Compound & Space group & Functional & Mean imaginary part of the interband dielectric function from 800 to 2500 nm \\
\hline
Al1 B8 Nb2 Ti1 & P6/mmm & r2SCAN & 29 \\
TaIr5Ga4 & P4/mmm & r2SCAN & 24 \\